Compound; Space group; Method; Result
CrFe2Ir; I-4m2; r2SCAN; "ε_2^inter(3 eV) 25; ε_2^inter(5 eV) 7.8"
intermetallic Zr5Pb3Sn; P63/mcm; r2SCAN; "ε_2^inter(0.5 eV) 29; ε_2^inter(0.75 eV) 34; ε_2^inter(1 eV) 28; ε_2^inter(1.25 eV) 22; ε_2^inter(1.5 eV) 22; ε_2^inter(2 eV) 19"
intermetallic MgAu6Zn5; Immm; r2SCAN; "ε_2^inter(0.5 eV) 63; ε_2^inter(0.75 eV) 22; ε_2^inter(1 eV) 20; ε_2^inter(1.25 eV) 13; ε_2^inter(1.5 eV) 9.3; ε_2^inter(2 eV) 15"
intermetallic CaAu8Ga2; C2/m; r2SCAN; "ε_2^inter(0.5 eV) 101; ε_2^inter(0.75 eV) 71; ε_2^inter(1 eV) 47; ε_2^inter(1.25 eV) 36; ε_2^inter(1.5 eV) 30; ε_2^inter(2 eV) 20"
scandium rhodium telluride (Sc2Rh5Te); Pbam; r2SCAN; "ε_2^inter(3 eV) 17; ε_2^inter(5 eV) 11"
intermetallic BaAlSn3; Cmcm; r2SCAN; "ε_2^inter(3 eV) 18; ε_2^inter(5 eV) 5.5"
FeSi2; Fm-3m; r2SCAN; "ε_2^inter(3 eV) 5.6; ε_2^inter(5 eV) 8.8"
Ti2NbAl3; Cmmm; r2SCAN; "ε_2^inter(0.5 eV) 67; ε_2^inter(0.75 eV) 37; ε_2^inter(1 eV) 28; ε_2^inter(1.25 eV) 24; ε_2^inter(1.5 eV) 21; ε_2^inter(2 eV) 17"
LaZrTiIr2; I-4m2; r2SCAN; "ε_2^inter(3 eV) 14; ε_2^inter(5 eV) 14"
C2GeMg3Ni9; P-3m1; r2SCAN; "ε_2^inter(0.5 eV) 69; ε_2^inter(0.75 eV) 47; ε_2^inter(1 eV) 47; ε_2^inter(1.25 eV) 42; ε_2^inter(1.5 eV) 25; ε_2^inter(2 eV) 15"
intermetallic LaMg2Cu2; I4/mmm; r2SCAN; "ε_2^inter(0.5 eV) 92; ε_2^inter(0.75 eV) 44; ε_2^inter(1 eV) 26; ε_2^inter(1.25 eV) 20; ε_2^inter(1.5 eV) 14; ε_2^inter(2 eV) 13"
intermetallic Ca5PdIn4; P4/mmm; r2SCAN; "ε_2^inter(0.5 eV) 26; ε_2^inter(0.75 eV) 16; ε_2^inter(1 eV) 14; ε_2^inter(1.25 eV) 15; ε_2^inter(1.5 eV) 17; ε_2^inter(2 eV) 8.4"